Computed values

formula & symmetry & case & functional & result \\
\hline
Hf2GeN & P63/mmc & - & LDA & DOS near E_F (about ±0.2 eV) 0.339 states/eV per atom \\
barium cadmium tin telluride BaCdSn2Te4 & P2/m & - & r2SCAN+SOC & formation energy -0.7 eV/atom \\
vanadium telluride VTe2 & P-6m2 & +2% equibiaxial strain in (0001) & PBEsol+DMFT & maximum dynamically screened moment of a d shell in the paramagnetic state 0.835 Bohr magnetons; largest instantaneous d-shell magnetic moment 2.025 Bohr magnetons; mass enhancement factor 1.874 \\
Fe-Sn compound FeSn4 & I4/mmm & - & HSE & formation energy 0.3 eV/atom \\